reaction 5 HfSi(s) + Si2Cl6(g) → 7/2 HfSi2(s) + 3/2 HfCl4(g) by optB88-vdW//rev-vdW-DF2 (remark: this method missed its lab check, putting depositions too far uphill) => electronic energy change of the reaction, ΔE -1.95 eV, thermodynamic driving force as ΔG of reaction at 200 °C, each gas at 1 bar -2.48 eV, thermodynamic driving force as ΔG of reaction at 300 °C, each gas at 1 bar -2.58 eV, thermodynamic driving force as ΔG of reaction at 400 °C, each gas at 1 bar -2.67 eV
cubic diamond (C), substitutional lithium dopant, charge +1, spin 1, about C3v symmetry, nucleus: C with 3 C at 1.51 Å and 1 Li at 2.24 Å, 2.78 Å from the atom with the most spin by DD-PBE0 on HSE06 geometries (remark: may be spin-contaminated) => isotropic ¹³C hyperfine coupling constant -28.6 MHz, anisotropic ¹³C HFC A_aniso (A∥ = A_iso + 2A_aniso) -14.8 MHz, Voronoi spin population of the atom -0.274 electrons
tungsten-doped TiO2 in the anatase (I41/amd) structure (W on 6.25% of Ti sites, 1.8×10²¹ W atoms per cm³), periodic array of neutral dopants, at the undoped r2SCAN lattice, site symmetry -42m by r2SCAN (remark: not checked against measurements) => mean radius R1 of the first coordination shell of W 1.933 Å, distance from W to its closest neighboring atom 1.926 Å, d_max(W–NN) 1.948 Å, off-site displacement of the tungsten atom 0.00 Å, supercell magnetic moment per dopant atom 0.70 μ_B, average distance from the original host atom to its nearest neighbors before substitution 1.951 Å
ordered AlSb0.75As0.25 in No. 215, vanadium-for-aluminum substitution, an ordered alloy by r2SCAN+rVV10 with HSE06 band edges (remark: this method missed its lab check) => most positive stable charge state 0.00 e, lowest stable charge state -1 e
TiN(111), with a full layer of NH in the places of the next N, surface Ti atom (bonded to 3 N, and to 2 F of the adsorbate; 0.9 Å above the adsorbate-free surface's top heavy atom) beside reacted SF6 (split into F4S (with no bond to the surface) and 2 × F (on Ti)), coverage 1.08 per nm² by r2SCAN on r2SCAN+rVV10 geometries (remark: an idealized termination; other products may be lower) => ground-state Bader charge of Ti 2.23 e, Bader charge on Ti in the core-hole state, including the charge of the hole 1.90 e
single Zr atom on unsupported 1H-phase MoTe2 monolayer with one substitutional O at an upper-face Te site, at the transition state for passing through by r2SCAN+rVV10 => vertical displacement from the sheet midplane, upward positive -2.80 Å, Bader charge on the Zr atom 1.20 e, nearest-neighbour Zr–Te distance 2.65 Å, nearest-neighbour Zr–Mo distance 2.83 Å, E_def of the sheet 2.19 eV
CoAl intermetallic in No. 221, Al lattice sites left vacant at random, 11.8 per 100 lattice sites, or 24% of the Al sites, begun with parallel moments by PBEsol (remark: not fully relaxed) => RMS atomic displacement from lattice sites 0.26 Å, maximum principal strain across cells, referenced to the volume-matched perfect crystal, with an uncertainty of up to 2 percentage points 0.9 %
amorphous ternary oxide containing indium and zinc in a mole ratio of 1 to 3, O atom (bonded to 4 Zn; 2.63 Å from the defect) at an O vacancy holding one H (charge -1; as H on metal; the missing O was bonded to 1 In and 3 Zn; nearest metals In at 1.7 Å, Zn at 1.9 Å, Zn at 2.0 Å, Zn at 2.2 Å and Zn at 3.1 Å) by r2SCAN (remark: not checked against measurements; a learned potential made the glass; it may ionize in a larger cell; metals trap two of the electrons, and in HSE06 such forms are almost never as stable as charge +1; without the cell's charged background, about 0.2 eV higher per unit of positive charge; with the core hole its sign may differ) => initial-state oxygen 1s core-electron binding energy minus its mean value in the film without defects 0.24 eV, ΔEB(O 1s, initial state) with respect to the same site in the defect-free cell 0.26 eV
Si(100)-(2×1), with one H on each dimer atom, band of the rock of CH3 bonded to C (mixed with the C-C stretch of CH3 bonded to C; the 3rd highest in wavenumber of 5 such; 5 modes per cell) at the reacting site after the step Si-H* + Mo(NtBu)2(NMe2)2 → Si-Mo(NtBu)2(NMe2)* + HNMe2, 1.2 nm² cell by r2SCAN+rVV10 (remark: the product may have lower forms) => ν̃_harm of the band's lowest-wavenumber component 920 cm^-1, maximum harmonic wavenumber among the band's modes 956 cm^-1
amorphous ternary oxide containing indium and gallium in a mole ratio of 1 to 5, O atom (bonded to 2 In and 1 Ga at 1.93 to 2.25 Å), defect-free, quenched sample 3 by HSE06 on r2SCAN geometries (remark: such values missed their lab check; a learned potential made the glass) => electric quadrupole coupling constant C_Q of the O-17 nucleus -2.74 MHz
reaction Ru(cymene)(tmm)* → Ru(cyclo[C(CH(CH3)2)CHCHC(CH2)CHCH])(tmm)* + H* on Ru(0001) precovered with 3.8 NH per nm², 1.59 nm² cell, cymene: p-cymene, tmm: trimethylenemethane by r2SCAN+rVV10//rev-vdW-DF2 (remark: the same calculation in rev-vdW-DF2 missed its lab check on clean surfaces' barriers; any barrier to entering the layer is left out) => Ea,app (from the gas-phase reactant) -1.14 eV
Co in No. 194, in tension along [10-11], other stresses relaxed by RPBE => true axial stress σt under 1% tensile strain 2.36 GPa, true axial stress σt under 2.5% tensile strain 5.71 GPa, true axial stress σt under 5% tensile strain 10.8 GPa, true axial stress σt under 6.2% tensile strain 12.6 GPa, true axial stress σt under 6.6% tensile strain 12.8 GPa, true axial stress σt under 7.1% tensile strain 12.7 GPa
one Cl2 molecule on free-standing monolayer h-BN with a ten-atom hole (two fused rings) whose 8 rim atoms each carry one H, the relaxed defect's two sides differ, and one is called the upper, at the transition state for passing through by r2SCAN+rVV10 (remark: the molecule can also react with the sheet) => pore expansion, average in-plane shift of the nearest H atoms away from the guest 0.13 Å, pore expansion, average in-plane shift of the nearest N atoms away from the guest 0.07 Å
OH-terminated α-cristobalite SiO2(101) with 4.9 OH nm⁻² as single silanols, reaction O-SiH(NMe2)2* + H2O → O-Si(NMe2)2(OH)* + H2 (co-reactant's ligand exchange; following O-H* + SiH(NMe2)3 → O-SiH(NMe2)2* + HNMe2; the grafted Si is bonded to one O of the surface), 1.63 nm² cell by HSE06-D3(BJ)//r2SCAN+rVV10 with a CCSD(T) cluster correction (remark: not checked against measurements) => ΔE_ads of the pre-reaction complex (negative when bound) -0.68 eV, E(separated products) − E(separated reactants) -1.04 eV, ΔE (separated reactants → adsorbed products, before desorption) -0.64 eV
hafnium oxide HfO2 in No. 29, titanium–vacancy complex (Ti_{Hf}–V_{O}), charge -1, spin 1/2, on the O site with 4 Hf at a mean 2.18 Å, about C1 symmetry, nucleus: O with 3 Hf at 2.09 to 2.25 Å and 1 Ti at 2.13 Å, 2.13 Å from the atom with the most spin by HSE06 (remark: the electron may be partly the host's own) => ¹⁷O hyperfine coupling (Axx + Ayy + Azz)/3 1.47 MHz, anisotropic ¹⁷O hyperfine coupling constant b (A∥ = a + 2b) -2.52 MHz, eQV_zz/h at the ¹⁷O nucleus -1.23 MHz, ηQ 0.58, Voronoi spin population of the atom 0.027 electrons, net p-electron spin within the atom's projector augmented-wave sphere 0.003 electrons
bilayer of GaSe-type Ga2SSe (S-Ga-Ga-Se from the bottom) on GaSe-type Ga2SSe (Se-Ga-Ga-S from the bottom) midway between AbbA BccB and AbbA CaaC stacking, sites lettered from the bottom, anions in capitals by HSE06-D3(BJ) on r2SCAN+rVV10 geometries (remark: not checked against measurements; sensitive to the layer spacing, which this method didn't relax) => total energy relative to the AbbA BccB-stacked bilayer 21.17 meV per unit cell